Simulation summary

Compound  Case  Theory  Remark  Result
amorphous SiO2 with 4.1×10¹⁴ OH/cm²  reaction CHO2* + H2 → HCOOH + H* at a full inhibitor layer of HCOOH (bound by HCOOH + OH* → CHO2* + H2O; 4.1 per nm²), supercell area 1.45 nm², p_gas = 10 Pa  transition-state theory on r²SCAN+rVV10  this method missed its lab check on layers' densities and losses; one patch of a glass that a learned potential made; the slab has a lower form  Arrhenius activation energy for reaction from the adsorbed state (250 °C) 1.08 eV; base-10 logarithm of the Arrhenius A factor for reaction from the adsorbed precursor state in s⁻¹ at 250 °C 9.4; base-10 logarithm of the unimolecular rate constant from the adsorbed state in s⁻¹ at 250 °C -0.9; log10(k_rev/s⁻¹) at 250 °C 7.0; k_B T² d ln k_des/dT for the gaseous product at 250 °C 0.39 eV; log10 of the frequency factor for desorption of the gaseous product in s⁻¹ at 250 °C 15.7
amorphous Si3N4 film surface with NH2 and NH site densities of 4.3 and 4.3 nm⁻², respectively  reaction N-H* + MoO2(acac)2 → N-MoO2(acac)* + Hacac (MoO2(acac)2 = bis(acetylacetonato)dioxomolybdenum) at a full inhibitor layer of acetylacetone (enol) (bound by Hacac + NH2* → C5H7O2* + NH3; 3.4 per nm²), supercell area 1.16 nm², p_gas = 10 Pa  transition-state theory on rev-vdW-DF2//r²SCAN+rVV10  not checked against measurements; crowded by its periodic images; from a constrained structure, not a true saddle; its edge-sharing tetrahedra may be unusually reactive; one patch of a glass that a learned potential made; the slab has a lower form; with estimated vibrations  Arrhenius activation energy for reaction from the adsorbed state (250 °C) 4.67 eV; base-10 logarithm of the unimolecular rate constant from the adsorbed state in s⁻¹ at 250 °C -33.3